Calculated properties

| formula | case | theory | remark | net areal density of Ir atoms added per cycle at 400 °C [atoms/nm²] |
|---|---|---|---|---|
| AB-type thermal ALD process for Ir on Ir(111) (A = Ir(C2H4)2Cp, B = HCOOH) | doses: 10 Pa for 2 s then 100 Pa for 10 s, with 5 s purges | a mean-field microkinetic model on optB88-vdW//rev-vdW-DF2 (worse than guessing on published processes) | this model missed its lab check; the model has no sink for the precursor's carbon, so any that stays limits growth; self-limited growth, with solid C favoured | 2.0 |